Simulation summary

Rb7LiO4 in P-43m, #215 was studied in DFT (PBEsol), where its hole mass (harmonic mean over directions) equals 3.041 m_e and its highest zone-centre vibration of the computed cell equals 310.8 cm⁻¹.
Within N12, NaGeP in R3m, #160 is found to have a hole mass (harmonic mean over directions) of 0.437 m_e, a shear modulus (Hill average) of 28.25 GPa, a Young's modulus (Hill average) of 69.27 GPa, an elastic constant C11 of 112.6 GPa and an elastic constant C12 of 22.42 GPa.
Within DFT-LDA, Cs4MoWO4S4 in C2, #5 (remark: doubtful: it relaxed to a cell whose proportions differ from the given one's by over 8%) is found to have a hole mass (harmonic mean over directions) of 1.311 m_e.
Li4Mg2ZnCdAs4 in I-42m, #121 was studied in DFT (r2SCAN), where its hole mass (harmonic mean over directions) equals 0.245 m_e, its highest zone-centre vibration of the computed cell equals 392.3 cm⁻¹ and its energy of mixing from Li2MgZnAs2 and Li2MgCdAs2 in the P-4m2 structure equals -0.205 meV/atom.
BaNb2O6 in C2/m, #12 was studied in MGGAC (remark: doubtful), where its hole mass (harmonic mean over directions) equals 1.472 m_e.
Al7N2P5 in R3m was studied in DFT (r2SCAN), where its hole mass (harmonic mean over directions) equals 0.470 m_e.
Within DFT (r2SCAN), InAlPSb in P2221, #17 is found to have a hole mass (harmonic mean over directions) of 0.175 m_e, a shear modulus (Hill average) of 32.71 GPa, a Young's modulus (Hill average) of 83.33 GPa, a Poisson's ratio (Hill average) of 0.274 and a Vickers hardness (empirical estimate) of 4.939 GPa.
Cs4OBrI in I4mm, #107 was studied in DFT (r2SCAN) (remark: doubtful), where its hole mass (harmonic mean over directions) equals 1.112 m_e.
Ba2SnPbO6 in R3, #146 was studied in DFT (PBEsol) (remark: doubtful), where its hole mass (harmonic mean over directions) equals 2.212 m_e.
Within TPSS, FrRbAg2Te2 in P-3m1, #164 is found to have a hole mass (harmonic mean over directions) of 0.139 m_e.
Within DFT (r2SCAN), Cs4SeS5 in Cm is found to have a hole mass (harmonic mean over directions) of 3.474 m_e.
Li6AsP in P-3m1, #164 (SL with (m, n) = (2, 2)) was studied in MVS, where its hole mass (harmonic mean over directions) equals 0.599 m_e.
Rb3GaP2O8 in C2/m, #12 was studied in MGGAC (remark: doubtful), where its hole mass (harmonic mean over directions) equals 2.282 m_e.
Within HLE17, Hg5S4Se in I-4 (remark: doubtful: the gap is so narrow that the bands may be inverted) is found to have a hole mass (harmonic mean over directions) of 0.089 m_e.
Co4AsP3SeS3 in R3 was studied in DFT (PBEsol), where its hole mass (harmonic mean over directions) equals 0.457 m_e, its shear modulus (Hill average) equals 127.2 GPa, its Young's modulus (Hill average) equals 304.4 GPa, its elastic constant C11 equals 338.5 GPa, its elastic constant C12 equals 84.63 GPa and its elastic constant C13 equals 91.01 GPa.
Within DFT (PBEsol), PbCaS2 in R-3m, #166 is found to have a hole mass (harmonic mean over directions) of 0.312 m_e, a shear modulus (Hill average) of 34.99 GPa, a Young's modulus (Hill average) of 88.04 GPa, an elastic constant C11 of 101.4 GPa and an elastic constant C12 of 31.88 GPa.
Within DFT (r2SCAN), Ca2HgO3 in R-3m, #166 is found to have a hole mass (harmonic mean over directions) of 1.144 m_e.
Within r2SCAN+D3(BJ), Sn2SiS3Se3 in P3m1 is found to have a hole mass (harmonic mean over directions) of 0.570 m_e.
Within DFT (PBEsol), Ca6HfSe8 in Fm-3m, #225 is found to have a hole mass (harmonic mean over directions) of 0.456 m_e, a shear modulus (Hill average) of 30.19 GPa, a Young's modulus (Hill average) of 74.25 GPa, an elastic constant C11 of 101.7 GPa, an elastic constant C12 of 17.80 GPa and an elastic constant C44 of 24.18 GPa.
Within TASK, LiCd2AlO4 in I-42m, #121 (remark: doubtful) is found to have a hole mass (harmonic mean over directions) of 2.816 m_e.
CsLiS in P-6m2, #187 was studied in PBEsol+D3 (remark: doubtful), where its hole mass (harmonic mean over directions) equals 1.351 m_e.
Within vdW-DF2, CsRbAg2S2 in P4mm, #99 (remark: doubtful) is found to have a hole mass (harmonic mean over directions) of 0.995 m_e.
Within DFT (PBEsol), Li2LaAlO4 in I-42m is found to have a hole mass (harmonic mean over directions) of 2.627 m_e, a shear modulus (Hill average) of 54.95 GPa, a Young's modulus (Hill average) of 143.4 GPa, an elastic constant C11 of 247.2 GPa and an elastic constant C12 of 80.19 GPa.
Within r2SCAN+D3(BJ), Na5LiO6 in Cm, #8 (remark: doubtful) is found to have a hole mass (harmonic mean over directions) of 4.489 m_e.